Calculated properties

CrWMo2Pt8 in I4/mmm; PBEsol+SOC (remark: doubtful: it includes the strain energy of another functional's geometry); alloy formation enthalpy from the P4/mmm parent compounds WMoPt4 and CrMoPt4: -5.907 meV atom⁻¹